{"compound": "ordered CaS0.5Se0.5", "space_group": "R3m", "system": "in the Sr2SSe lattice", "method": "TASK", "calculated band-gap energy [eV]": 3.75}